Simulation summary

- reaction HI* → H* + I* on Ru(0001) precovered with 0.6 cymene per nm², 1.59 nm² cell, cymene: p-cymene: r2SCAN+rVV10//rev-vdW-DF2 (remark: the same calculation in rev-vdW-DF2 missed its lab check on clean surfaces' barriers; an adsorbed state may be short-lived; the path may rise further; only an estimate, as no saddle converged) activation energy from the adsorbed reactant 0.29 eV
- pristine TiN (100) facet, Al atom (in AlCl2; bonded to 2 Cl, and to N and Ti of the surface) of the adsorbed product of the step AlCl3 → AlCl2* + Cl*, coverage 0.86 per nm²: PBEsol ΔSCF on r2SCAN+rVV10 geometries (remark: not checked against measurements; the product may have lower forms) E_B(Al 2p3/2) + Φ(adsorbate-free surface) − E_B(Al 2p3/2 of Al bonded to 3 Cl in gas-phase AlCl3) -6.06 eV
- CH3CH2OH* dissociation to CH2CH2OH* and H* on the PhEt-covered Mo(110) surface (1.7 PhEt/nm²), 1.75 nm² cell, PhEt: ethylbenzene: optB88-vdW//rev-vdW-DF2 (remark: the same calculation in rev-vdW-DF2 missed its lab check on clean surfaces' barriers; the search may have missed a lower arrangement of the layer; the clean surface's cell may differ in width) E_TS(covered) − E_TS(clean), both relative to the gas phase 0.22 eV
- bare r-TiO2(110) (rutile phase), Cl atom (in Cl3Si; bonded to Si; Cl-Si 2.05 Å; one of 2 alike) of the adsorbed product of the step Si2Cl6 → SiCl3* + SiCl3* (SiCl3 = trichlorosilyl), coverage 0.87 per nm²: PBEsol ΔSCF on r2SCAN+rVV10 geometries (remark: not checked against measurements; the product may have lower forms) Cl 2p3/2 binding energy minus that of Cl bonded to Si in gaseous Si2Cl6 -2.06 eV
- single interstitial W atom in a-HfAl2O5, charge +4, Fermi level at mid-gap, mean over cells' lowest sites: DD-PBE0 on r2SCAN geometries (remark: not checked against measurements; a learned potential made the glass) incorporation energy relative to an isolated W atom -6.21 eV
- fifth transition state in the aqueous oxidation of the Ge-Si bond of Ge(OH)F2-SiH3 (a cluster model of SiGe) by H2O2, 3 further explicit waters, etchant at 1 mol/L, multistep oxidation; at this point: Ge-O forms, O-O breaks and 3 H transfers: B3LYP-D4/C-PCM length of the Ge–Si bond to the leaving group 4.495 Å, unsigned wavenumber of the imaginary mode 464 cm⁻¹, internuclear distance of the nascent Ge–O bond 2.155 Å, ∠(forming bond, bond to LG) 77 degrees
- 4H-SiC(000-1), with one H on each top C atom, after adsorbing 8.1 H per nm², removal of one surface atom as CH4(g), 0.98 nm² cell: HSE06//r2SCAN+rVV10 (remark: not checked against measurements; a rebuilt layer, which a real surface needn't reach; an upper bound; on the hexagonally stacked one of this polytype's two terraces) E_rem, lowest value among the sites found, any ligands sourced from the surface 0.89 eV
- cluster of 4 palladium atoms on an octahedrally coordinated (1T) HfS2 monolayer, lowest form found, unreacted with the surface: r2SCAN+rVV10 (remark: this method missed its lab check; this method wrongly makes the bulk metal magnetic) excess energy per atom relative to the bulk metal 1.03 eV
- alpha-Al2O3 (R-3c), Si incorporated on the Al sublattice paired with Cl incorporated on the O sublattice, charge 0, C1 symmetry: RPBE at r2SCAN's lattice average distance between the defect Si atom and 3 neighboring O atoms 1.741 Å
- rutile GeO2, Hg incorporated on the Ge sublattice, charge +1, spin 1/2, about D2h symmetry, nucleus: Ge with 6 O at 1.86 to 1.94 Å, 3.49 Å from the atom with the most spin, mean of 4 alike: HSE06 (remark: the isotropic part lacks core polarization) ⁷³Ge principal hyperfine coupling constant of smallest magnitude 0.44 MHz, ⁷³Ge A-tensor principal component (second largest in magnitude) 0.61 MHz, largest-magnitude principal value of the ⁷³Ge hyperfine tensor 0.62 MHz
- amorphous HfAl2O5, reaction Al-O + H2 → Al-H + H-O of one molecule with one Al-O bond, at one 1.73 Å bond picked for a low product, with the attacked Al bonded to 4 O, and the leaving O to 3 Al at angles of 116° and 125° to the bond: r2SCAN+rVV10 (remark: a learned potential made the glass; other bonds change too; the attacked bond doesn't fully break) change in zero-point energy on reaction (from the free molecule and the empty glass) 0.26 eV
- monoclinic ZrO2 (P21/c), Cd on Zr's site, charge -1, spin 1/2, about C1 symmetry, nucleus: O with 3 Zr at 2.08 to 2.17 Å and 1 O at 2.39 Å, 2.39 Å from the atom with the most spin: HSE06 (remark: this charge is never the stable one) N_p↑ − N_p↓ in the atom's PAW sphere 0.162 electrons
- CH2CH2I adsorbate on Ir(111) with an existing adlayer of 1.9 C5H4Me per nm², 1.61 nm² cell: rev-vdW-DF2 (remark: this method missed its lab check on clean surfaces; the clean surface's cell may differ in width) change in adsorbate binding energy from the clean surface (positive = weakened, negative = strengthened) 0.28 eV
- decomposition of surface-bound cyclo[CH(SiCl2)CHCHCHCH] to surface cyclopentadienyl and surface SiCl2 on Ti5Si3(0001) terminated by both Si and Ti: optB88-vdW//rev-vdW-DF2 (remark: the same calculation in rev-vdW-DF2 missed its lab check; the program warned about an electronic state; the saddle has no imaginary mode on a rigid slab; the barrier may be too low, as DFT didn't follow the whole path) activation energy from the adsorbed reactant 0.11 eV
- 2H-AlN, Ti incorporated on the Al sublattice paired with O incorporated on the N sublattice, charge 0, spin 1, about Cs symmetry, nucleus: Ti with 3 N at 2.06 to 2.14 Å and 1 O at 2.16 Å, part of the defect and with the most spin: HSE06 (remark: not checked against measurements) e²qQ/h of ⁴⁷Ti -11.4 MHz, quadrupolar asymmetry parameter η_Q 0.84
- gas-phase dissociation Co(acac)(CO) → Co(CO) + acac, acac: acetylacetonato: ωB97M-V//ωB97X-D3(BJ) (remark: not checked against measurements; spin-contaminated) bond dissociation energy at 0 K 4.51 eV
- polar Pca2₁ Hf0.5Zr0.5O2 with cation-site fractions of 3.12% Si and 3.12% Ce, stress-free, one quasi-random Hf15Zr15SiCeO64 cell, uniform polarization reversal through the tetragonal structure: r2SCAN+rVV10 (remark: the tetragonal structure is distorted) average anion displacement relative to the cations 0.523 Å, Z* of an anion averaged over its travel -1.95 e
- SiHCl3(ads) → SiCl3(ads) + H(ads) on Si-terminated tetragonal MoSi2(112), C6H6-precovered at 1.8 nm⁻², 1.65 nm² cell: RPBE//rev-vdW-DF2 (remark: only an estimate, as no saddle converged; the clean surface's cell may differ in width) E_TS(covered) − E_TS(clean), both relative to the gas phase 0.10 eV
- gaseous Y(vinyl)3, name: trivinylyttrium: binary-encounter-Bethe (BEB) theory on Hartree-Fock orbitals with an ωB97M-V threshold (remark: not checked against measurements) Maxwell-averaged electron ionisation rate coefficient ⟨σv⟩ at T_e = 2 eV 8e-16 m³/s, Maxwell-averaged electron ionisation rate coefficient ⟨σv⟩ at T_e = 3 eV 5.6e-15 m³/s, Maxwell-averaged electron ionisation rate coefficient ⟨σv⟩ at T_e = 5 eV 3.2e-14 m³/s, Maxwell-averaged electron ionisation rate coefficient ⟨σv⟩ at T_e = 10 eV 1.5e-13 m³/s
- Si–O bond cleavage in SiF3-OSi(OH)3 (a cluster model of SiO2) by F⁻ in aqueous solution, no further explicit waters, etchant at 1 mol/L, associative path: B3LYP-D4/C-PCM (remark: this method missed its lab check; rough, as its top isn't a saddle; with so few waters the barrier may be far off) free energy rise between the two structures that determine the ωB97M-V barrier (25 °C) 150.5 kJ mol⁻¹
- short-circuited Ir/PbTiO3/Ir heterostructure (tetragonal P4mm film, all layers (001)-oriented), 16 cation planes thick, ending in TiO2 below and PbO above, fcc Ir strained to fit the film, abrupt single-domain model, polarized away from the top interface, planes counted from the interface that the polarization points away from: r2SCAN+rVV10 (remark: not checked against measurements) N(E_F) in cation plane 13 0.0055 per eV per cation, N(E_F) in cation plane 14 0.56 per eV per cation, N(E_F) in cation plane 15 0.031 per eV per cation, N(E_F) in cation plane 16 0.16 per eV per cation
- amorphous indium zinc oxide with an atomic In:Zn ratio of 1:3, Zn atom (bonded to 3 O and 1 H; to 3 O without the defect; 1.72 Å from the defect) at interstitial H (charge -1; as H on metal; nearest metals Zn at 1.6 Å, Zn at 1.7 Å, In at 3.0 Å, Zn at 3.0 Å and In at 3.1 Å): r2SCAN (remark: not checked against measurements; a learned potential made the glass; the structure isn't a minimum in HSE06; usually not the lowest form at this charge; without the cell's charged background, about 0.2 eV higher per unit of positive charge; with the core hole its sign may differ) initial-state ΔBE(Zn 1s) vs. the Zn mean in the defect-free film 0.52 eV, initial-state zinc 1s core-electron binding energy minus that of the same atom without the defect -0.39 eV
- amorphous Al2O3 on an amorphous InGa3Zn2O8 substrate, Ga atom (bonded to 4 O at 1.85 to 1.92 Å and 1 H at 1.95 Å; bonded to the added H; 1.0 Å into the amorphous InGa3Zn2O8 from the interface) at an O vacancy with added 2 H (charge +2; 0.1 Å into the amorphous Al2O3 from the interface) in a stack: HSE06 ΔSCF (remark: atoms' shifts narrowly missed their lab check; one small model of the interface; includes a wider rearrangement of the stack) Ga 2p core-level shift with respect to the mean binding energy in the interior of a-InGa3Zn2O8 without the defect 0.60 eV
- gas-phase dissociative electron attachment e⁻ + NbF4(OtBu) → NbF3(OtBu) + F⁻: ωB97M-V//ωB97X-D3(BJ) (remark: not checked against measurements) thermodynamic threshold energy at 0 K 2.03 eV